Q: What does GW (G0W0@PBE) give for cubic perovskite strontium titanate (+3% axial strain in the [111] direction)?
A: The calculated band gap is 3.06 eV.
As measured, unstrained SrTiO3 (perovskite, Pm-3m) has a band gap of 3.3 eV.

Task: estimate the hybrid DFT (HSE06) result for ZrHfO4 (#14) (constrained to the ZrTiO4 lattice).
Answer: calculated band gap 5.73 eV

Task: estimate the DFT (PBE) result for GeSi7 (#38) (6 GPa).
Answer: calculated band gap 0.39 eV

Task: estimate the DFT (r2SCAN) result for Cu2ScAlO4 (C2/m) (on the lattice of Cu2InAlO4).
Answer: calculated band gap 2.16 eV

Task: estimate the GW (G0W0@PBE) result for rock-salt boron nitride.
Answer: calculated band gap 1.59 eV
When BN (hexagonal (h-BN), P63/mmc) is measured, the band gap is 5.8 eV (reflection).

Task: estimate the GW (G0W0@PBE) result for SnSi2C3 (#156).
Answer: calculated band gap 1.42 eV

Q: What does DFT (LDA) give for CaYAl8 (#65) (-1.2% axial strain in the [010] direction)?
A: The calculated band gap is 0.00 eV.

Task: estimate the WC result for Pd3Ni4Ge4Si (#107) ((001)-plane biaxial strain: +1%).
Answer: calculated band gap 0.00 eV